DFT results

rock-salt indium monotelluride
functional: r²SCAN with the coupling to phonons
electronic heat capacity coefficient γ$_{el}$ (r2SCAN functional): 3.69 mJ/(mol K²)